Calculated properties

r2SCAN and r2SCAN+rVV10 run on MgGa2TeSe3 (space group P1, #1) (remark: signs depend on the cell's orientation) finished: electronic term of the EO tensor element r41 = -3.27 pm/V, electronic term of the EO tensor element r52 = -3.24 pm/V, electronic term of the EO tensor element r63 = -3.42 pm/V, electronic term of the EO tensor element r23 = -1.03 pm/V, electronic term of the EO tensor element r11 = -0.85 pm/V, electronic term of the EO tensor element r53 = -0.68 pm/V
r2SCAN and r2SCAN+rVV10 run on KPrSiS4 (space group P21, #4) (remark: signs depend on the cell's orientation) finished: electronic term of the EO tensor element r32 = 0.38 pm/V, electronic term of the EO tensor element r12 = 0.29 pm/V, electronic term of the EO tensor element r52 = -0.09 pm/V, electronic term of the EO tensor element r22 = -0.39 pm/V, electronic term of the EO tensor element r43 = 0.31 pm/V, electronic term of the EO tensor element r61 = 0.31 pm/V
DFT-r2SCAN run on Zn2GaTaN4 (space group Pmn21) (remark: signs depend on the cell's orientation) finished: electronic term of the EO tensor element r33 = 1.54 pm/V, electronic term of the EO tensor element r51 = -0.86 pm/V, electronic term of the EO tensor element r13 = -0.91 pm/V, electronic term of the EO tensor element r23 = -1.06 pm/V, electronic term of the EO tensor element r42 = -0.98 pm/V
DFT-r2SCAN run on ordered Mg0.5Zn0.5SiAs2 (space group I-4, #82) (remark: signs depend on the cell's orientation) finished: electronic term of the EO tensor element r63 = -3.27 pm/V, electronic term of the EO tensor element r41 = -3.20 pm/V, electronic term of the EO tensor element r13 = -0.01 pm/V, electronic term of the EO tensor element r51 = -0.01 pm/V